We ran r2SCAN+D3(BJ) on COSe [R3m] (+4.5% biaxial strain in the (10-10) plane, other dimensions held) and found that its minimum optical phonon frequency ω<sub>min</sub> at the Γ point (imaginary modes negative) is 74.34 cm-1.
When Be1 Ge1 Na2 P2 [P3m1] is calculated with DFT (LDA), the atomic volume is 18.7 Å3/atom.
We ran HSE06+D3(BJ) on Ca2 Cl2 Te1 [P-3m1] (remark: doubtful) and found that its hole effective mass (harmonic mean over directions) is 0.583 m_e.
We ran DFT-HSE06 on Be3HgS4 [P-43m] and found that its computed direct gap E<sub>g</sub>,dir is 3.429 eV, its hole effective mass (harmonic mean over directions) is 0.515 m_e, its G<sub>VRH</sub> is 43.03 GPa, its Young's modulus (Voigt–Reuss–Hill average) is 110.8 GPa, its elastic constant C<sub>11</sub> is 130.9 GPa and its elastic constant C<sub>12</sub> is 64.67 GPa.